Simulation summary

HSE06@PBE run on beta-Li3N in P6_3/mmc, No. 194, uniaxial strain ∥ [1-100]: +3%, transverse dimensions constant finished: calculated smallest direct gap = 3.297 eV
GW (G₀W₀@PBE) run on ordered Ga0.5Al0.5As in P3m1, No. 156, +3.6% uniaxial strain parallel to [0001] finished: calculated smallest direct gap = 1.320 eV
LDA run on Ga2AlP3 in I-4m2, No. 119 finished: calculated smallest direct gap = 1.670 eV
HSE06@PBE run on SrAlGeH in P3m1, +2% biaxial strain in the (0001) plane, other dimensions held finished: calculated smallest direct gap = 1.800 eV